Computed values

DFT (LDA) gives SrFeCr2O8 (P-3m1) (remark: doubtful: it includes the strain energy of another functional's geometry) a formation energy from the elements of -2.3 eV per atom.
DFT-HSE06 gives Ru6Co4CuNi (P3m1) (remark: doubtful: it includes the strain energy of another functional's geometry) a formation energy from the elements of 0.0 eV per atom.
AM05 predicts that Ge3Si2C (P3m1) (remark: doubtful: it includes the strain energy of another functional's geometry) has a formation energy from the elements of 0.4 eV per atom.
DFT-PBEsol predicts that ordered Zn0.5Mg0.5Se (Pmc21) has a formation energy from the elements of -0.9 eV per atom.
DFT-HSE06 predicts that Ge2ZnS2Te (P-3m1) (remark: doubtful: it includes the strain energy of another functional's geometry) has a formation energy from the elements of -0.2 eV per atom.
OFR2 gives InGaAl8As4Sb6 (Pm) (remark: doubtful: it includes the strain energy of another functional's geometry) a formation energy from the elements of -0.3 eV per atom.
BLYP gives Ta4GaB (P4/mcc) (remark: doubtful: it includes the strain energy of another functional's geometry) a formation energy from the elements of -0.3 eV per atom.
DFT-PBEsol predicts that Mg3ErTe4 (Cmmm) has a formation energy from the elements of -1.0 eV per atom.
optB86b-vdW gives α-quartz SiO2 (P3221) (remark: doubtful: it includes the strain energy of another functional's geometry) a formation energy from the elements of -2.9 eV per atom. When SiO2 (P3221) is measured, the formation enthalpy is -217.5 kcal/mol (quartz, 298 K).
PET-OMat-S (machine-learned potential) predicts that BaAu2Bi2 (P21/m) has a formation energy from the elements of -0.5 eV per atom.
DFT-r2SCAN predicts that LuBiO4 (I41/a) has a formation energy from the elements of -2.2 eV per atom.
WC predicts that ZrMnPt2 (P4/mmm) has a formation energy from the elements of -0.7 eV per atom.